Calculations on a neutral vacant In site (Vac_In) (site 5 of 8) in ordered InP₀.₃₇₅As₀.₆₂₅ [R3m] (48-atom host supercell) with r2SCAN+D4 (remark: doubtful: the moment doesn't fit the electron count, so bands are partly filled on this k-mesh) yield a net magnetic moment of the simulation cell (spin only) of 1.952 μ_B and a largest on-site spin moment of 0.420 μ_B.

With vdW-DF, we obtain for a neutral vacant O site (Vac_O) (site 5 of 5) in H₄MnPO₅F [P1̄] (24-atom host supercell) a net magnetic moment of the simulation cell (spin only) of 10 μ_B and a largest on-site spin moment of 4.565 μ_B.

Calculations on Ga substituting for Si in a sheet of InSiTe3 (1 in 6) with SCAN+rVV10 yield a net magnetic moment of the simulation cell (spin only) of 1 μ_B and a largest on-site spin moment of 0.053 μ_B.

With rVV10, we obtain for a neutral vacant Se site (Vac_Se) (site 5 of 7) in ordered Hf₀.₅Zr₀.₅S₀.₂₅Se₁.₇₅ [P3m1] (48-atom host supercell) (remark: doubtful: the moment doesn't fit the electron count, so bands are partly filled on this k-mesh) a net magnetic moment of the simulation cell (spin only) of 1.151 μ_B and a largest on-site spin moment of 0.132 μ_B.

Calculations on La-site Zr (Zr_La) in NaLa₂FeO₆ [R3̄] (1/6 substitution) with vdW-DF-cx yield a net magnetic moment of the simulation cell (spin only) of 8 μ_B and a largest on-site spin moment of 2.181 μ_B.

Calculations on Zn-site Cu (Cu_Zn) (site 4 of 5) in ordered Mg₀.₃₇₅Zn₀.₆₂₅S₀.₆₂₅Se₀.₃₇₅ [Pm] (1/10 substitution) with r2SCAN+D3(BJ) (remark: doubtful: the moment doesn't fit the electron count, so bands are partly filled on this k-mesh) yield a net magnetic moment of the simulation cell (spin only) of 0.778 μ_B and a largest on-site spin moment of 0.282 μ_B.

Calculations on Ti-site Sc (Sc_Ti) (site 3 of 3) in PbTi₃O₇ [P2₁/m] (1/12 substitution) with DFT (PBEsol) (remark: doubtful: the moment doesn't fit the electron count, so bands are partly filled on this k-mesh) yield a net magnetic moment of the simulation cell (spin only) of 0.556 μ_B and a largest on-site spin moment of 0.059 μ_B.

With r2SCAN+rVV10, we obtain for Bi-site Ge (Ge_Bi) in BiAlO₃ [P4mm] (1/8 substitution) a net magnetic moment of the simulation cell (spin only) of 1 μ_B and a largest on-site spin moment of 0.217 μ_B.

With r2SCAN+D3(BJ), we obtain for a neutral vacant Zn site (Vac_Zn) in ordered Mg₀.₅Zn₀.₅O [P6₃mc] (32-atom host supercell) a net magnetic moment of the simulation cell (spin only) of 2 μ_B and a largest on-site spin moment of 0.479 μ_B.

With vdW-DF2, we obtain for Sb substituting for Mg in Mg2PN3 [Cmc21] (12.5% Sb) a net magnetic moment of the simulation cell (spin only) of 0.999 μ_B and a largest on-site spin moment of 0.270 μ_B.

With DFT (r2SCAN), we obtain for Mg-site Cu (Cu_Mg) in ordered Mg₀.₂₅Zn₀.₇₅S₀.₂₅Se₀.₇₅ [Cm] (1/4 substitution) (remark: doubtful: the moment doesn't fit the electron count, so bands are partly filled on this k-mesh) a net magnetic moment of the simulation cell (spin only) of 0.522 μ_B and a largest on-site spin moment of 0.215 μ_B.

With rVV10, we obtain for neutral interstitial H (Hᵢ) in MnNiCl₆ [P3̄1m] (24-atom host supercell) a net magnetic moment of the simulation cell (spin only) of 16 μ_B and a largest on-site spin moment of 3.474 μ_B.

With DFT (PBEsol), we obtain for Pb substituting for Hg in beta-HgS [F-43m] (3.7% Pb) (remark: doubtful) a net magnetic moment of the simulation cell (spin only) of 0.249 μ_B and a largest on-site spin moment of 0.032 μ_B.

With DFT (PBEsol), we obtain for neutral interstitial He (Heᵢ) in Ti₂AgAl₃ [R3̄m] (24-atom host supercell) (remark: doubtful) a net magnetic moment of the simulation cell (spin only) of 1.107 μ_B and a largest on-site spin moment of 0.174 μ_B.

With DFT (LDA), we obtain for Ge-site Ru (Ru_Ge) in ilmenite-type magnesium metagermanate [R3̄] (25% Ru-doped) a net magnetic moment of the simulation cell (spin only) of 2 μ_B and a largest on-site spin moment of 1.077 μ_B.

With DFT (r2SCAN), we obtain for Y substituting for Ba in BaCrS2 [P4/nmm] (1 in 8) (remark: doubtful) a net magnetic moment of the simulation cell (spin only) of 0.213 μ_B and a largest on-site spin moment of 3.556 μ_B.

With DFT (PBEsol), we obtain for Se-site Bi (Bi_Se) (site 3 of 3) in Cd₅ZnS₃Se₃ [R3] (1/12 substitution) a net magnetic moment of the simulation cell (spin only) of 1 μ_B and a largest on-site spin moment of 0.232 μ_B.

With DFT (r2SCAN), we obtain for neutral interstitial H (Hᵢ) in NaMgCuF₆ [P312] (27-atom host supercell) a net magnetic moment of the simulation cell (spin only) of 5 μ_B and a largest on-site spin moment of 1.226 μ_B.

With SCAN+rVV10, we obtain for Ta substituting for Ti in Mg2ZrTiO6 [P4mm] (1 in 4) a net magnetic moment of the simulation cell (spin only) of 1 μ_B and a largest on-site spin moment of 0.327 μ_B.

With DFT (LDA), we obtain for a neutral vacant In site (Vac_In) in beta-indium monoselenide (32-atom host supercell) (remark: doubtful) a net magnetic moment of the simulation cell (spin only) of 0.469 μ_B and a largest on-site spin moment of 0.048 μ_B.

Calculations on a neutral Cr interstitial in RbCrSe2 [R-3m] (28-atom cell) with DFT (PBEsol) yield a net magnetic moment of the simulation cell (spin only) of 19 μ_B and a largest on-site spin moment of 3.040 μ_B.

Calculations on neutral Sr on the Cs site (Sr_Cs) in Cs₂SrMgBi₂ [P4̄m2] (24-atom host supercell) with DFT (PBEsol) (remark: doubtful) yield a net magnetic moment of the simulation cell (spin only) of 0.126 μ_B and a largest on-site spin moment of 0.019 μ_B.

With optB88-vdW, we obtain for Mo-site Zn (Zn_Mo) in scheelite-type calcium molybdate (1/4 substitution) a net magnetic moment of the simulation cell (spin only) of 4 μ_B and a largest on-site spin moment of 0.835 μ_B.

With r2SCAN+rVV10, we obtain for a neutral vacant Mo site (Vac_Mo) in CsFeMo₂O₈ [P3̄] (36-atom host supercell) (remark: not the ground state) a net magnetic moment of the simulation cell (spin only) of 15 μ_B and a largest on-site spin moment of 4.032 μ_B.

Calculations on a neutral vacant P site (Vac_P) (next to 1 Ga and 3 In) in In₂Ga₄P₃Sb₃ [P3m1] (48-atom host supercell) with r2SCAN+rVV10 (remark: doubtful) yield a net magnetic moment of the simulation cell (spin only) of 0.069 μ_B and a largest on-site spin moment of 0.008 μ_B.

Calculations on Rb-site Sr (Sr_Rb) in Rb₂PdH₆ [Fm3̄m] (1/8 substitution) with AM05 (remark: doubtful) yield a net magnetic moment of the simulation cell (spin only) of 0.001 μ_B and a largest on-site spin moment of 0.000 μ_B.

With DFT (PBEsol), we obtain for Cu-site Cd (Cd_Cu) in delafossite LaCuO₂ (12.5% Cd-doped) a net magnetic moment of the simulation cell (spin only) of 1 μ_B and a largest on-site spin moment of 0.136 μ_B.

Calculations on neutral P on the In site (P_In) (site 1 of 4) in ordered In₀.₅Ga₀.₅P [R3m] (48-atom host supercell) with DFT (LDA) (remark: doubtful) yield a net magnetic moment of the simulation cell (spin only) of 0.125 μ_B and a largest on-site spin moment of 0.069 μ_B.

Calculations on neutral interstitial H (Hᵢ) in SrMnTeO₆ [P312] (27-atom host supercell) with TASK yield a net magnetic moment of the simulation cell (spin only) of 10 μ_B and a largest on-site spin moment of 3.451 μ_B.

Calculations on Co-site Ni (Ni_Co) in U₂Co₃Si [P6₃/mmc] (16.7% Ni-doped) with DFT (LDA) (remark: doubtful) yield a net magnetic moment of the simulation cell (spin only) of 0.000 μ_B and a largest on-site spin moment of 0.000 μ_B.

Calculations on a neutral S vacancy in tavorite-type HFeSO5 [C2/c] (32-atom cell) with DFT (LDA) (remark: not the ground state; doubtful: the moment doesn't fit the electron count, so bands are partly filled on this k-mesh) yield a net magnetic moment of the simulation cell (spin only) of 17.58 μ_B and a largest on-site spin moment of 3.733 μ_B.

With PBEsol+SOC, we obtain for S substituting for F in Cs2NaAlF6 [Fm-3m] (1 in 24) a net magnetic moment of the simulation cell (spin only) of 0.999 μ_B, a largest on-site spin moment of 0.500 μ_B and a largest magnitude of the atomic orbital moment μL of 0.100 μ_B.